Computed values

| crystal | symmetry | case | functional | result |
|---|---|---|---|---|
| SiO$_{2}$ | - | Si primary knock-on atom (PKA), low-quartz structure, struck atom bound to 4 O, 0 K box of 180 atoms, launched ca. 3° off the [0001] direction and 42° off a direct hit on a bonded atom, O lying 4.3 Å ahead at a lateral offset of 0.9 Å | r2SCAN molecular dynamics | maximum kinetic energy of any atom other than the PKA at a recoil energy of 42.8 eV 4.5 eV; maximum kinetic energy of any atom other than the PKA at a recoil energy of 46.9 eV 4.6 eV; maximum kinetic energy of any atom other than the PKA at a recoil energy of 51.4 eV 4.9 eV |
| MgO | Fm$\bar{3}$m, no. 225 | O primary knock-on atom (PKA), primary knock-on atom with 6 bonds to Mg, directed along [0.63 1 -0.58], 40° from head-on with a bonded neighbor, aimed 0.9 Å wide of the Mg atom 3.5 Å ahead, 184-atom system at 0 K | r2SCAN molecular dynamics | maximum kinetic energy of any atom other than the PKA at a recoil energy of 11.9 eV 1.1 eV; maximum kinetic energy of any atom other than the PKA at a recoil energy of 14.3 eV 1.3 eV; maximum kinetic energy of any atom other than the PKA at a recoil energy of 17.2 eV 1.6 eV; maximum kinetic energy of any atom other than the PKA at a recoil energy of 20.6 eV 1.9 eV; maximum kinetic energy of any atom other than the PKA at a recoil energy of 24.8 eV 4.1 eV; maximum kinetic energy of any atom other than the PKA at a recoil energy of 29.7 eV 8.7 eV |
| GaSb | F$\bar{4}$3m, no. 216 | Sb primary knock-on atom (PKA), primary knock-on atom with 4 bonds to Ga, directed along [1 0.08 0.09], 55° from head-on with a bonded neighbor, aimed 1.6 Å wide of the Ga atom 4.8 Å ahead, 144-atom system at 0 K | r2SCAN molecular dynamics | maximum kinetic energy of any atom other than the PKA at a recoil energy of 6.91 eV 0.8 eV; maximum kinetic energy of any atom other than the PKA at a recoil energy of 8.29 eV 1.3 eV; maximum kinetic energy of any atom other than the PKA at a recoil energy of 9.95 eV 0.7 eV; maximum kinetic energy of any atom other than the PKA at a recoil energy of 11.9 eV 0.7 eV; maximum kinetic energy of any atom other than the PKA at a recoil energy of 13.1 eV 0.9 eV; maximum kinetic energy of any atom other than the PKA at a recoil energy of 14.3 eV 1.0 eV |
| HfO$_{2}$ | - | O primary knock-on atom (PKA), 192-atom monoclinic baddeleyite cell at 0 K, a < b < c setting, β = 99°, struck atom bound to 4 Hf, knocked approximately 3° away from [100] and 61° away from a bonded neighbour, with the O atom 2.8 Å ahead lying 1.1 Å off the initial line of flight | r2SCAN molecular dynamics | maximum kinetic energy of any atom other than the PKA at a recoil energy of 11.9 eV 2.6 eV; maximum kinetic energy of any atom other than the PKA at a recoil energy of 14.3 eV 3.5 eV; maximum kinetic energy of any atom other than the PKA at a recoil energy of 17.2 eV 3.5 eV; maximum kinetic energy of any atom other than the PKA at a recoil energy of 20.6 eV 2.1 eV; maximum kinetic energy of any atom other than the PKA at a recoil energy of 24.8 eV 2.7 eV; maximum kinetic energy of any atom other than the PKA at a recoil energy of 29.7 eV 3.3 eV |